{"formula": "InGaZnO4 (amorphous)", "case": "H atom (neighbours Ga at 1.67 Å (which has 3 O), Zn at 1.69 Å (3 O); nearest O at 2.48 and 2.51 Å; H at 2.27 Å) at an O vacancy holding two H (charge 0; as two H on metals; the missing O was bonded to 3 In and 1 Ga; nearest metals Ga at 1.7 Å, In at 2.1 Å, In at 2.3 Å, In at 2.6 Å and Zn at 3.4 Å)", "xc": "HSE06 on r2SCAN geometries", "remark": "such values missed their lab check, which had only other elements; a learned potential made the glass", "²H QCC (C_Q) [MHz]": 0.099, "η_Q": 0.03}